Calculated properties

monoclinic HfO2, Mg at an interstitial site, 1E20 defects/cc, defect charge +2, free-carrier scattering off | HSE06 (partly with r2SCAN force constants) + T-matrix and Boltzmann transport (remark: the same calculation in r2SCAN missed its lab check on dopants that give free carriers; the defect's scattering is probably a little low; the host's anharmonic force constants fit less well than usual) | mean phonon-defect scattering rate (1.5 THz): 3.1 ns⁻¹ | mean phonon-defect scattering rate (2 THz): 12 ns⁻¹ | mean phonon-defect scattering rate (3 THz): 68 ns⁻¹ | mean phonon-defect scattering rate (4 THz): 82 ns⁻¹ | mean phonon-defect scattering rate (6 THz): 120 ns⁻¹ | mean phonon-defect scattering rate (8 THz): 110 ns⁻¹
interstitial H near the interface of HfO2 on In-terminated InAs(001), 2.1 Å into the InAs from interface 1, the upper cation-terminated (001) face of InAs against HfO2, bonded to 1 As at charge +1, bonded to 1 In at charge -1 | r2SCAN (remark: one site in one model; the same calculation in HSE06 missed its lab check) | effective correlation energy U (charge 0): -0.22 eV
amorphous In-Ga-Zn-O (In:Ga:Zn = 1:3:2), Ga atom (bonded to 4 O; 3.57 Å from the defect) at interstitial H (charge +1; as a hydroxyl; nearest metals Ga at 2.4 Å, Zn at 2.6 Å, In at 3.0 Å, Ga at 3.1 Å and Zn at 3.3 Å) | r2SCAN (remark: such values missed their lab check; a learned potential made the glass) | quadrupole coupling C_Q of ⁷¹Ga: -20.7 MHz | field-gradient asymmetry η: 0.54
low-cristobalite SiO2(101) (single-silanol coverage: 4.9 nm⁻²), band of the symmetric C-H stretch of CH3 bonded to N (6 modes per cell) at the reacting site after the step Al-O-H* + Hf(NMe2)4 → Al-O-Hf(NMe2)3* + HNMe2 (earlier: AlMe3 monomer binds at O-H and loses Me as CH4, then H2O replaces the grafted group's Me with OH, releasing CH4 (twice)), cell area 1.6 nm² | r2SCAN+rVV10 (remark: not checked against measurements; the product may have lower forms) | infrared intensity (per cell, field normal to the surface): 160 km/mol
GaN(10-10):NH2,H (one NH2 per top Ga, one H per top N) + 6.1 HCl nm⁻², reaction HCl(g) → HCl(surface, split or whole), 0.99 nm² surface cell | rev-vdW-DF2//r2SCAN+rVV10 (remark: not checked against measurements) | mean reaction energy (from zero up to this coverage): -1.40 eV | mean reaction energy (from 4.1 per nm² up to this coverage): -1.02 eV
surface reaction NH3_ads → NH2_ads + H_ads on Rh(111) with 11.9 × 10¹⁴ cm⁻² of preadsorbed O, surface cell area 1.01 nm² | harmonic transition-state theory on r2SCAN+rVV10//rev-vdW-DF2 (remark: the same calculation in rev-vdW-DF2 missed its lab check on clean surfaces' barriers; the slab's lower magnetic state isn't used) | log10 of the forward rate constant in s⁻¹ (200 °C): -7.7 | log10 of the forward rate constant in s⁻¹ (300 °C): -4.0 | log10 of the forward rate constant in s⁻¹ (400 °C): -1.4 | log10 of the backward rate constant in s⁻¹ (300 °C, per site at unit coverages): 8.4 | log10 of the reaction probability per collision from the gas (300 °C, if the layer doesn't block it): -6.4
Ga-Zn-O in the amorphous phase (Ga:Zn at. ratio 2:1), O atom (neighbours Ga at 1.81 Å (which has 4 O), Ga at 1.87 Å (4 O), Zn at 2.05 Å (5 O); 3.09 Å from the defect) at an O vacancy holding one H (charge +1; as H on metal; the missing O was bonded to 3 Ga; nearest metals Ga at 1.7 Å, Ga at 2.1 Å, Ga at 3.0 Å, Ga at 3.0 Å and Zn at 3.1 Å) | LAK ΔSCF on r2SCAN geometries (remark: not checked against measurements; a learned potential made the glass; without the cell's charged background, about 0.2 eV higher per unit of positive charge) | core-level O 1s binding-energy shift (relative to its element's mean in the defect-free film): 0.77 eV
a single Ir adatom on Al(111) under 1.5% of biaxial tension | transition-state theory on PBEsol (remark: not checked against measurements; the adatom is metastable, as it's lower once it enters or rearranges the surface; it's partly embedded in the top layer; the prefactor is assumed, and may be tenfold off) | rate per path of hopping in the easiest direction (25 °C): 50000 s⁻¹ | rate per path of hopping in the easiest direction (100 °C): 2.6e+06 s⁻¹ | rate per path of hopping in the easiest direction (250 °C): 2.6e+08 s⁻¹ | rate per path of hopping in the easiest direction (400 °C): 3.6e+09 s⁻¹
reactant complex of the gas-phase ligand exchange Ni(acac)2 + Al(CH3)3 → Ni(acac)(CH3) + Al(acac)(CH3)2, triplet; acac: acetylacetonate | ωB97X-D3(BJ) | Ni-Al distance (additional bond between the two reactants): 2.54 Å | Ni-Al Mayer bond order (additional bond between the two reactants): 0.17 | Ni-C distance (additional bond between the two reactants): 2.57 Å | Ni-C Mayer bond order (additional bond between the two reactants): 0.19 | total Hirshfeld charge on the first reactant's atoms: 0.12 e | net spin population on the first reactant's atoms: 1.92
hydrogen at the coincidence-lattice interface between Cu(111) and the N-terminated (000-1) face of wurtzite-structure AlN, solute coverage 1 atom per 0.72 nm², 13:9 coincidence cell, 13.9° rotation, AlN strained -2.2% and -2.2% | RPBE (remark: the same calculation in r2SCAN missed its lab check; an idealized interface, with no sites tried inside the AlN; the cell's two interfaces act on each other across the thin layer; the fracture surfaces are metastable; the conductor would break within itself first) | Rice-Wang change in the work of separation per solute atom (negative if embrittling) (solute on the Cu fracture surface): 0.59 eV
reaction Ru(C2H5)Cp(CO)2* + O* → Ru(C2H5)Cp(CO)* + CO2* on Ru(0001) precovered with 5.0 O per nm², surface cell area 1.59 nm² | harmonic transition-state theory on rev-vdW-DF2 (remark: this method missed its lab check on clean surfaces' barriers; the barrier may be too low, as DFT didn't follow the whole path; DFT didn't follow the whole path; may be too fast, as any rise to the separated fragments isn't counted) | log10 of the forward rate constant in s⁻¹ (200 °C, per site at unit coverages): -3.5 | log10 of the forward rate constant in s⁻¹ (300 °C, per site at unit coverages): -0.8 | log10 of the forward rate constant in s⁻¹ (400 °C, per site at unit coverages): 1.2
second transition state in the aqueous cleavage of the Si-O bond of Si(OH)3-OH by water, 4 further explicit waters, in pure water, associative path; at this point: 2 H transfers | B3LYP-D4/C-PCM | Si-O distance (bond to the leaving group): 1.794 Å | magnitude of the imaginary frequency: 478 cm-1
In-Zn-O in the amorphous phase (In:Zn at. ratio 1:5), O atom (bonded to 4 Zn; 2.86 Å from the defect) at an O vacancy (charge 0; the missing O was bonded to 2 In and 2 Zn; nearest metals Zn at 1.7 Å, In at 1.9 Å, In at 2.3 Å, Zn at 2.3 Å and Zn at 2.9 Å) | r2SCAN (remark: such values missed their lab check; a learned potential made the glass; it may ionize in a larger cell; the sign means little, as η is near 1) | quadrupole coupling C_Q of ¹⁷O: 2.06 MHz | field-gradient asymmetry η: 0.96
reaction NiCp2* → Ni(Cp)* + (Cp)* on Ni/Si-terminated NiSi(111) precovered with 2.6 N(CH3)2 per nm², surface cell area 1.54 nm² | harmonic transition-state theory on r2SCAN+rVV10//rev-vdW-DF2 (remark: the same calculation in rev-vdW-DF2 missed its lab check on clean surfaces' barriers; only an estimate, as no saddle converged; may be too fast, as any rise to the separated fragments isn't counted) | log10 of the forward rate constant in s⁻¹ (200 °C): 1.0 | log10 of the forward rate constant in s⁻¹ (300 °C): 3.1 | log10 of the forward rate constant in s⁻¹ (400 °C): 4.5
gas-phase oxidative addition NbCp(CO)3 + SiH2Cl2 → Nb(SiH2Cl)CpCl(CO)3 | transition-state theory with Eckart tunneling on r2SCAN-D4//ωB97X-D3(BJ) (remark: the same calculation in ωB97M-V missed its lab check on rates; part of the path wasn't followed, so the barrier may be higher; overstated, as the saddle lies below the reactants; may be far slower at low pressure) | log10 of the rate constant in cm³ molecule⁻¹ s⁻¹ (100 °C, high-pressure limit): -13.0 | log10 of the rate constant in cm³ molecule⁻¹ s⁻¹ (200 °C, high-pressure limit): -13.6 | log10 of the rate constant in cm³ molecule⁻¹ s⁻¹ (300 °C, high-pressure limit): -14.0 | log10 of the rate constant in cm³ molecule⁻¹ s⁻¹ (400 °C, high-pressure limit): -14.2
the gas-phase dissociative ionization e⁻ + SiMe2(NMe2) → SiMe2 + NMe2⁺ (rearranged) + 2 e⁻ | CCSD(T)//ωB97X-D3(BJ) (remark: not checked against measurements) | thermochemical threshold energy at 0 K: 8.65 eV
β-Si3N4(0001) surface with 6.0 NH2 and 6.0 NH groups per nm², etch step (*N)SiF3 + HF(g) → *NH + SiF4(g) (HF breaking the last Si-N back bond; once the site has reacted with 2 HF; the site also has a dative bond), 1.50 nm² surface cell | rev-vdW-DF2//r2SCAN+rVV10 (remark: not checked against measurements; other bonds change too; the reference surface relaxed to a lower form) | adsorption energy before reaction (negative if bound): -0.76 eV | reaction energy (from the separated reactants to the separated products): -0.62 eV
cubic BN (F-43m) with S on 1.56% of the N sites (1.3×10²¹ cm⁻³), periodic array of neutral dopants, at the undoped r2SCAN lattice, no spin-orbit coupling | LAK on r2SCAN geometries (remark: not checked against measurements) | number of free electrons per dopant: 1
Ga_As centre near the interface of Al2O3-capped In0.5Ga0.5As(110), 0.7 Å into the In0.5Ga0.5As from interface 1, the upper (110) face of In0.5Ga0.5As against Al2O3, at a site bonded to 1 Al + 2 Ga + 1 In | r2SCAN (remark: one site in one model; one charge is only metastable; includes a wider rearrangement of the stack; the same calculation in HSE06 missed its lab check) | transition level above valence band of In0.5Ga0.5As (+2/+1): -0.36 eV | transition level above valence band of In0.5Ga0.5As (+1/0): -0.17 eV
gaseous WCl5(OtBu), name: (tert-butoxo)pentachlorotungsten | ωB97M-V//ωB97X-D3(BJ) (remark: not checked against measurements; the ion is at best metastable) | adiabatic ionization energy: 9.45 eV
tetragonal polymorph of HfO2 (P42/nmc) with 3.12% of its cation sites taken by Sr and 3.12% by Mo, fully relaxed Hf30SrMoO64 supercell, one special quasi-random structure | r2SCAN+rVV10 (remark: the tetragonal cell is distorted, and is tetragonal only on average; the cell is held, and may deform if free) | mean Born effective charge of Sr: 2.58 e | mean Born effective charge of Hf: 5.26 e | mean Born effective charge of Mo: 5.66 e | mean Born effective charge of O: -2.60 e
nonpolar orthorhombic Pbcn ZrO2 co-doped with 3.12% Sc on the cation sublattice and 1.56% Cl on the anion sublattice, fully relaxed Zr31ScO63Cl supercell, one special quasi-random structure | r2SCAN+rVV10 (remark: not checked against measurements) | energy relative to the polar Pca21 phase: 104.3 meV per formula unit
P21/c-phase Hf0.5Zr0.5O2 doped with strontium (3.12% of cations), with oxygen vacancies on 1.56% of oxygen sites for charge compensation and on another 3.12% without compensation, fully relaxed Zr16Hf15SrO61 supercell, one special quasi-random structure | LDA (remark: not checked against measurements) | calculated band gap (counting any defect levels): 0.7 eV
added Ir atom in a-GeSe, charge state 0, averaged over cells | r2SCAN+rVV10 on r2SCAN geometries (remark: not checked against measurements; a learned potential made the glass; charge or spin leaves the guest in some cells; a saddle is unconfirmed; a lower path may be missing) | barrier to migrate 10 Å from its lowest site: 2.70 eV